DFT results

SnSi5C2 (Pmm2), +3.6% shear strain between [010] and [100] / DFT (PBEsol) / density of states within about 0.2 eV of the Fermi level 0.282 states/eV per atom / energy relative to the unstrained cell 3.475 meV/atom / shear stress 2.181 GPa
ZrNiGa (P-62m) / WC / density of states within about 0.2 eV of the Fermi level 0.425 states/eV per atom
TaSn (I4/mmm, #139) / DFT (r2SCAN) / density of states within about 0.2 eV of the Fermi level 0.717 states/eV per atom / mean Fermi velocity 3.961 10⁵ m/s
MoCr₃Al₂C₂ (P3m1, #156), +1% (101̄0) biaxial strain / vdW-DF-C09 / density of states within about 0.2 eV of the Fermi level 0.781 states/eV per atom
BaHgIn (C2/m, #12), keeping the BaZnIn lattice / DFT (PBEsol) / density of states within about 0.2 eV of the Fermi level 0.690 states/eV per atom
Ge₃PbC₆ (R3m, #160) / r2SCAN+rVV10 / density of states within about 0.2 eV of the Fermi level 0.108 states/eV per atom
Ti₄VC₂N₃ (R3m, #160) / TM / density of states within about 0.2 eV of the Fermi level 0.344 states/eV per atom
Ti₂WMoC₄ (C2/m, #12) / rMS-RPBEl / density of states within about 0.2 eV of the Fermi level 0.316 states/eV per atom
Ti₄PtGa (I422, #97) / DFT (r2SCAN) / density of states within about 0.2 eV of the Fermi level 1.234 states/eV per atom
CoB (cobalt monoboride) (I4₁/amd, #141) / DFT (LDA) / density of states within about 0.2 eV of the Fermi level 0.730 states/eV per atom
TlPtF₃ (Pm3̄m, #221) / DFT (r2SCAN) / density of states within about 0.2 eV of the Fermi level 0.263 states/eV per atom
TiZnIn2 (P4/mmm) / optB86b-vdW / density of states within about 0.2 eV of the Fermi level 0.349 states/eV per atom / mean Fermi velocity 5.650 10⁵ m/s
HfTa2Fe3 (P4/mmm) / hybrid DFT (HSE06) / density of states within about 0.2 eV of the Fermi level 0.496 states/eV per atom / spin polarisation near the Fermi level -8.86 % / largest spin moment on one atom 2.713 μB
YMnTiSn₂ (I4̄m2, #119) / mBEEF (remark: doubtful) / density of states within about 0.2 eV of the Fermi level 0.562 states/eV per atom / spin polarisation near the Fermi level -13.81 % / largest spin moment on one atom 3.505 μB
SnAl₂C (R3̄m, #166) / DFT (LDA) / density of states within about 0.2 eV of the Fermi level 0.257 states/eV per atom / mean Fermi velocity 10.06 10⁵ m/s
FeCo₂Sn (P4/mmm, #123), +0.8% (001) biaxial strain / PBEsol+SOC / density of states within about 0.2 eV of the Fermi level 0.894 states/eV per atom / largest spin moment on one atom 2.804 μB / largest orbital moment on one atom, in size 0.078 μB